DFT-r2SCAN predicts that Ga₃Pt₄Sr₂Ge [P-4m2, No. 115] has a main component V_zz of the EFG tensor at Sr of 0.88 ×10²¹ V/m², a η of the EFG at Sr of 0.47, an unsigned quadrupole coupling constant (QCC) of Sr of 6.48 MHz, a highest NQR transition frequency for Sr of 1.06 MHz, a main component V_zz of the EFG tensor at Ge of -4.47 ×10²¹ V/m² and a η of the EFG at Ge of 0.00.